r²SCAN gives Zr4SiC3 (P6_3/mmc) a surface energy of the lowest termination of the easiest face of 1.90 J/m² and a work function of the lowest termination of the easiest face of 3.28 eV.

r²SCAN predicts that Cr3GaC2 (P6_3/mmc) has a surface energy of the lowest termination of the easiest face of 1.65 J/m² and a work function of the lowest termination of the easiest face of 4.41 eV.